First-principles data

ordered Ga0.25Al0.75P0.5Sb0.5 (R3m), shear strain of +1.2% between the [11-20] and [1-100] directions by DFT (r2SCAN) (remark: doubtful: the gap is so narrow that the bands may be crossed or inverted) → theoretical energy gap 0.08 eV
PbHgAg2STe3 (Cm) by DFT-LDA (remark: without LO-TO splitting) → highest Γ-point phonon frequency 266 cm⁻¹
Al2CuMo5 (P-4m2) by SevenNet-0 (machine-learned potential) → shear modulus (VRH average) 71.15 GPa, E_VRH 190.8 GPa, elastic stiffness constant C11 347.7 GPa, elastic stiffness constant C12 132.2 GPa, elastic stiffness constant C13 114.6 GPa, elastic stiffness constant C33 386.0 GPa
cubic gallium monoarsenide, under uniaxial strain of +4.5% in the [001] direction by DFT (PBEsol) → elastic strain energy 11.56 meV atom⁻¹, longitudinal stress in uniaxial tension (+) or compression (−) 3.773 GPa
BiCuOTe (P4/nmm) by DFT (PBEsol) → min. optical phonon freq. at Γ (imag. as negative) 48.36 cm⁻¹
cassiterite (tin(IV) oxide), +0.75% biaxial strain parallel to (100) by DFT (PBEsol) → min. optical phonon freq. at Γ (imag. as negative) 106.8 cm⁻¹
AlGaNAs (Pmn21) by vdW-DF3-opt2 → atomic volume 15.8 A^3/atom
AgPd (Pmmn) by PBEsol+DMFT → theoretical energy gap 0.00 eV